Calculated properties

We ran PBEsol on cubic Rh2CuO4 (uniaxial strain ε = +1.5% along [110]) (remark: doubtful) and found that its mean transverse normal strain is -0.695 %. When tetragonal Cd3AgAu3Co (P4mm) (uniaxial strain ε = -2.4% along [001]) is calculated with PBE, the mean transverse normal strain is 1.206 %. We ran PBE on hexagonal Sc4GeAlC2 (P-6m2) (uniaxial strain ε = +3% along [0001]) and found that its mean transverse normal strain is -0.421 %. We ran PBE+D3(BJ) on hexagonal ordered W0.5Mo0.5S2 (P-6m2) (uniaxial strain ε = -1% along [1-100]) and found that its mean transverse normal strain is 0.179 %. We ran PBEsol on trigonal CrNb3Ti2N6 (P3m1) (uniaxial strain ε = +2% along [11-20]) and found that its mean transverse normal strain is -0.571 %. When GaAlN2 (R3m) (+0.75% uniaxial strain along [11-20]) is calculated with PBEsol, the mean transverse normal strain is -0.189 %. We ran PBEsol on trigonal Mo2WTaN4 (P3m1) (uniaxial strain ε = +1% along [0001]) and found that its mean transverse normal strain is -0.238 %. When Ga2AlAs3 (I-4m2) (+2% uniaxial strain along [110]) is calculated with PBE, the mean transverse normal strain is -0.590 %.